First-principles data

compound & symmetry & system & theory & result \\
\hline
BaAg$_{2}$ZrTe$_{4}$ & Cmm2, orthorhombic & at 4 GPa & GLLB-SC & mean electron mass 0.34 electron masses \\
ordered In$_{0.25}$Ga$_{0.75}$Sb & Amm2, orthorhombic & - & PBE+D3 & energy of formation -0.1 eV per atom \\
Rb$_{4}$VS$_{4}$ & P$\bar{4}$3m, cubic & -2% biaxial strain in the (110) plane & PBE & net moment 0.1 μB per atom \\
Ti2Nb3N5 & R-3m & +1% biaxial strain in the (11-20) plane & MACE-MPA-0 (machine-learned potential) & energy relative to the unstrained cell 2.810 meV/atom; mean in-plane stress, positive in tension 4.293 GPa \\